Compound & System & Theory & Remark & Result \\
\hline
amorphous SiO$_2$ with 4.1 OH/nm² & reaction [C6H5O3P]H* + MoCl5 → [C6H5O3P]MoCl4* + HCl at a full inhibitor layer of phenylphosphonic acid (bound by PhPO3H2 + OH* → PC6H6O3* + H2O; 3.4 per nm²), 1.45 nm² supercell, gas pressure 10 Pa & transition-state theory on optB88-vdW//r2SCAN+rVV10 & not checked against measurements; a chelated product may be lower; from a constrained structure, not a true saddle; one patch of a glass that a learned potential made; the products lie above the transition state; the slab has a lower form; with estimated vibrations & log10 of the net turnover frequency in s⁻¹ at 250 °C, neglecting competing reactions -3.1; log10 of the net turnover frequency in s⁻¹ at 400 °C, neglecting competing reactions -2.1; log10 of the net turnover frequency in s⁻¹ at 550 °C, neglecting competing reactions -1.4 \\
bare W(110) slab & reaction Zr(NMe2)4 → Zr(NMe2)3* + NMe2* (Zr(NMe2)4 = tetrakis(dimethylamido)zirconium), 1.13 nm² supercell, gas pressure 10 Pa & transition-state theory on r2SCAN+rVV10 & this method missed its lab check on sticking probabilities; a higher saddle may lie on the way; crowded by its periodic images; the product can fall back, so it assumes a further step that takes 1 s; with estimated vibrations & log10 of the net turnover frequency in s⁻¹ at 150 °C, neglecting competing reactions 3.8; log10 of the net turnover frequency in s⁻¹ at 250 °C, neglecting competing reactions 3.2; log10 of the net turnover frequency in s⁻¹ at 350 °C, neglecting competing reactions 2.6; log10 of the net turnover frequency in s⁻¹ at 450 °C, neglecting competing reactions 2.3 \\
a-Si$_3$N$_4$ surface bearing 4.3 NH$_2$ groups and 4.3 NH groups per nm² & reaction N-H* + Hf(NMe2)4 → N-Hf(NMe2)3* + HNMe2 (Hf(NMe2)4 = tetrakis(dimethylamido)hafnium) at a full inhibitor layer of hexafluoroacetylacetone (enol) (bound by Hhfac + NH2* → C5HO2F6* + NH3; 1.7 per nm²), 1.16 nm² supercell, gas pressure 10 Pa & transition-state theory on HSE06-D3(BJ)//r2SCAN+rVV10 & not checked against measurements; its edge-sharing tetrahedra may be unusually reactive; one patch of a glass that a learned potential made; the slab has a lower form; with estimated vibrations & log10 of the net turnover frequency in s⁻¹ at 150 °C, neglecting competing reactions -26.0; log10 of the net turnover frequency in s⁻¹ at 250 °C, neglecting competing reactions -22.3; log10 of the net turnover frequency in s⁻¹ at 350 °C, neglecting competing reactions -19.8 \\
bare Mo(110) & reaction Mo(cht)(CO)3 → Mo(cht)(CO)3* (between the inhibitors; Mo(cht)(CO)3 = tricarbonyl(cycloheptatriene)molybdenum) at a full inhibitor layer of ethanol (bound by EtOH → C2H5O* + ½ H2; 5.9 per nm²), less one molecule per cell,, 1.54 nm² cell, gas at 10 Pa & transition-state theory on rev-vdW-DF2//r2SCAN+rVV10 & not checked against measurements; from a constrained structure, not a true saddle; the inhibitors move aside, over an unknown barrier; the reference layer relaxed to a lower form; the top may be a constrained point on the way into the layer; with estimated vibrations & log10 of the net turnover frequency in s⁻¹ at 150 °C, neglecting competing reactions -13.7; log10 of the net turnover frequency in s⁻¹ at 250 °C, neglecting competing reactions -11.9; log10 of the net turnover frequency in s⁻¹ at 350 °C, neglecting competing reactions -10.6 \\
bare Ru(0001) slab & reaction HfCp(NMe2)3 → C11H22HfN3* + H* (by C-H scission; HfCp(NMe2)3 = (cyclopentadienyl)tris(dimethylamido)hafnium) at a full inhibitor layer of hexafluoroacetylacetone (enol) (bound by Hhfac → C5HO2F6* + ½ H2; 2.5 per nm²), 1.57 nm² supercell, gas pressure 10 Pa & transition-state theory on optB88-vdW//r2SCAN+rVV10 & not checked against measurements; a product has no bond to the surface, and might desorb; an unconfirmed saddle; assumes that the H is carried off; the inhibitors move aside, over an unknown barrier; with estimated vibrations & log10 of the net turnover frequency in s⁻¹ at 150 °C, neglecting competing reactions -1.2; log10 of the net turnover frequency in s⁻¹ at 250 °C, neglecting competing reactions -2.3; log10 of the net turnover frequency in s⁻¹ at 350 °C, neglecting competing reactions -3.0 \\
TiN(111) with a full monolayer of O at the next-layer N lattice sites and 1/3 ML H bonded to O & reaction O-[C5H13O2Si]* + Ru(EtCp)2 → O-Ru(EtCp)* + [C5H13O2Si]EtCp (Ru(EtCp)2 = bis(ethylcyclopentadienyl)ruthenium) at a full inhibitor layer of trimethoxy(propyl)silane (bound by Si(nPr)(OMe)3 + H* → SiC5H13O2* + CH4O; 1.8 per nm²), 1.62 nm² supercell, gas pressure 10 Pa & transition-state theory on optB88-vdW//r2SCAN+rVV10 & not checked against measurements; a surface atom is drawn up, over an unknown barrier; from a constrained structure, not a true saddle; other bonds change too; the final products' energy is unknown; with estimated vibrations & log10 of the net turnover frequency in s⁻¹ at 150 °C, neglecting competing reactions -61.1; log10 of the net turnover frequency in s⁻¹ at 250 °C, neglecting competing reactions -49.6; log10 of the net turnover frequency in s⁻¹ at 350 °C, neglecting competing reactions -41.7 \\
amorphous HfO2 with 6.7 OH per nm² & reaction OH* + tBuCOOH → O2CtBu* + H2O (tBuCOOH = pivalic acid), 1.19 nm² cell, gas at 10 Pa & transition-state theory on ωB97M-V//r2SCAN+rVV10 & r2SCAN+rVV10 missed its lab check on sticking probabilities; an upper limit; no saddle was found; one patch of a glass that a learned potential made; other bonds change too; with estimated vibrations & log10 of the net turnover frequency in s⁻¹ at 150 °C, neglecting competing reactions 4.4; log10 of the net turnover frequency in s⁻¹ at 250 °C, neglecting competing reactions 4.4; log10 of the net turnover frequency in s⁻¹ at 350 °C, neglecting competing reactions 4.3; log10 of the net turnover frequency in s⁻¹ at 450 °C, neglecting competing reactions 4.3 \\
amorphous Al2O3 with 7.2 OH per nm² & reaction [C6H6N]* + MoO2Br2 → Br* + [C6H6N]MoO2Br at a full inhibitor layer of aniline (bound by aniline + OH* → C6H6N* + H2O; 4.5 per nm²), 1.11 nm² cell, gas at 10 Pa & transition-state theory on optB88-vdW//r2SCAN+rVV10 & not checked against measurements; from a constrained structure, not a true saddle; one patch of a glass that a learned potential made; the slab has a lower form; the top may be a constrained point on the way into the layer; with estimated vibrations & log10 of the net turnover frequency in s⁻¹ at 250 °C, neglecting competing reactions -14.0; log10 of the net turnover frequency in s⁻¹ at 400 °C, neglecting competing reactions -11.1; log10 of the net turnover frequency in s⁻¹ at 550 °C, neglecting competing reactions -9.2 \\
bare Cu(111) slab & reaction C2H5* → C2H4 + H* at a full inhibitor layer of iodoethane (bound by EtI → C2H5* + I*; 2.7 per nm²), lateral cell area: 1.48 nm² & transition-state theory on r2SCAN+rVV10 & this method missed its lab check on layers' densities and losses & log10 of the net turnover frequency in s⁻¹ at 150 °C, neglecting competing reactions 5.0; log10 of the net turnover frequency in s⁻¹ at 250 °C, neglecting competing reactions 6.5; log10 of the net turnover frequency in s⁻¹ at 350 °C, neglecting competing reactions 7.5; log10 of the net turnover frequency in s⁻¹ at 450 °C, neglecting competing reactions 8.2 \\